| Crystal | Space group | System | Functional | Atomic volume [Å³ per atom] |
|---|---|---|---|---|
| TaTlBa<sub>2</sub>O<sub>6</sub> | #225 | -1.6% uniaxial strain along [001] | GGA-PBEsol | 14.7 |
| Zn<sub>6</sub>MgTe<sub>7</sub> | #160 | - | r²SCAN | 29.3 |
| Hg<sub>3</sub>CdRh<sub>2</sub> | #65 | -1.5% uniaxial strain along [010] | PET-OMat-S (machine-learned potential) | 18.7 |
| BeZnTe2 | R3m | +3% biaxial strain in the (0001) plane | LDA | 25.2 |